r2SCAN + dilute-defect thermodynamics run on TiAl₂ [No. 65], Va_Al, Al(2b) site, setting with a < b (remark: not checked against measurements) finished: effective energy of formation of the defect at low temperature, stoichiometric crystal = 1.79 eV
RPBE + dilute-defect thermodynamics run on WAl₅ [No. 182], Va_Al, Al(6g) site (remark: not checked against measurements) finished: effective energy of formation of the defect at low temperature, stoichiometric crystal = 1.38 eV
r2SCAN + dilute-defect thermodynamics run on PdSi [Pnma], Pd on Si's site (remark: not checked against measurements) finished: effective energy of formation of the defect at low temperature, stoichiometric crystal = 1.67 eV
r2SCAN + dilute-defect thermodynamics run on TiSi₂ (titanium disilicide) [No. 70], Siᵢ, lattice parameters ordered a < b < c (remark: not checked against measurements; a host atom left its site as it relaxed) finished: effective energy of formation of the defect at low temperature, stoichiometric crystal = 2.36 eV
PBEsol + dilute-defect thermodynamics run on AlPt [No. 198], Pt_Al (remark: not checked against measurements) finished: effective energy of formation of the defect at low temperature, stoichiometric crystal = 1.56 eV
r2SCAN + dilute-defect thermodynamics run on CaSi (calcium monosilicide) [No. 63], off-center Si on the Ca site (remark: not checked against measurements) finished: effective energy of formation of the defect at low temperature, stoichiometric crystal = 2.33 eV
PBEsol + dilute-defect thermodynamics run on Al₃Cu₂ [No. 164], Al_Cu (remark: not checked against measurements) finished: effective energy of formation of the defect at low temperature, stoichiometric crystal = 1.40 eV
PBEsol + dilute-defect thermodynamics run on NiAl₃ [No. 62], Ni_Al, crystallographic Al site with multiplicity 4 and Wyckoff letter c (remark: not checked against measurements) finished: effective energy of formation of the defect at low temperature, stoichiometric crystal = 1.45 eV
PBEsol + dilute-defect thermodynamics run on AlAu [No. 11], Au_Al, Al 2e site, nearest neighbor Au at 2.59 Å, β = 92° (remark: not checked against measurements) finished: effective energy of formation of the defect at low temperature, stoichiometric crystal = 0.96 eV
r2SCAN + dilute-defect thermodynamics run on NiSi₂ (nickel disilicide) [No. 225], Niᵢ (remark: not checked against measurements; the real crystal may never be dilute in its defects) finished: effective energy of formation of the defect at low temperature, stoichiometric crystal = 2.87 eV
PBEsol + dilute-defect thermodynamics run on Zr2Si [I4/mcm], Si vacancy (remark: not checked against measurements) finished: effective energy of formation of the defect at low temperature, stoichiometric crystal = 2.44 eV
RPBE + dilute-defect thermodynamics run on Al3Ti [I4/mmm], interstitial Al, D022 structure (remark: not checked against measurements; a host atom left its site as it relaxed) finished: effective energy of formation of the defect at low temperature, stoichiometric crystal = 2.18 eV
PBEsol + dilute-defect thermodynamics run on MoAl₅ [No. 167], Alᵢ (remark: not checked against measurements; a host atom left its site as it relaxed; may depend on the cell's size) finished: effective energy of formation of the defect at low temperature, stoichiometric crystal = 4.52 eV
r2SCAN + dilute-defect thermodynamics run on AlZr₃ [No. 221], Va_Zr (remark: not checked against measurements) finished: effective energy of formation of the defect at low temperature, stoichiometric crystal = 2.13 eV
r2SCAN + dilute-defect thermodynamics run on Al₃Sc (scandium trialuminide) [No. 221], Scᵢ, with one Al atom displaced off-site (remark: not checked against measurements; may not be converged with the cell's size) finished: effective energy of formation of the defect at low temperature, stoichiometric crystal = 4.56 eV
PBEsol + dilute-defect thermodynamics run on Ni2Al3 [P-3m1], Ni on Al's site, the 1a Al site (remark: not checked against measurements) finished: effective energy of formation of the defect at low temperature, stoichiometric crystal = 2.76 eV
PBEsol + dilute-defect thermodynamics run on Al₃Zr (zirconium trialuminide) [No. 139], Alᵢ, D0_23 structure (remark: not checked against measurements; a host atom left its site as it relaxed) finished: effective energy of formation of the defect at low temperature, stoichiometric crystal = 2.36 eV
r2SCAN + dilute-defect thermodynamics run on CaSi₂ (calcium disilicide) [No. 166], Ca_Si, 6c Si position, closest atom Si at 2.43 Å (remark: not checked against measurements) finished: effective energy of formation of the defect at low temperature, stoichiometric crystal = 4.25 eV
r2SCAN + dilute-defect thermodynamics run on Al₃V (vanadium trialuminide) [No. 139], vanadium antisite on the Al site, Al 4d site, D0_22 structure (remark: not checked against measurements; it's magnetic in only some functionals) finished: effective energy of formation of the defect at low temperature, stoichiometric crystal = 1.70 eV
RPBE + dilute-defect thermodynamics run on PtSi (platinum silicide) [No. 62], Siᵢ (remark: not checked against measurements; the crystal distorts easily, so it may depend on the cell; a host atom left its site as it relaxed) finished: effective energy of formation of the defect at low temperature, stoichiometric crystal = 3.92 eV
PBEsol + dilute-defect thermodynamics run on Ti₅Si₃ (pentatitanium trisilicide) [No. 193], Va_Ti, Ti(6g) site (remark: not checked against measurements) finished: effective energy of formation of the defect at low temperature, stoichiometric crystal = 3.59 eV
r2SCAN + dilute-defect thermodynamics run on CaAl₄ [No. 139], Va_Ca (remark: not checked against measurements) finished: effective energy of formation of the defect at low temperature, stoichiometric crystal = 0.66 eV
r2SCAN + dilute-defect thermodynamics run on Al₃Pd₂ [No. 164], Pd_Al, Al (1a) site (remark: not checked against measurements) finished: effective energy of formation of the defect at low temperature, stoichiometric crystal = 2.84 eV
PBEsol + dilute-defect thermodynamics run on AlCu [No. 12], Al_Cu, Wyckoff position 2a of Cu, monoclinic cell with β = 125° (remark: not checked against measurements) finished: effective energy of formation of the defect at low temperature, stoichiometric crystal = 0.51 eV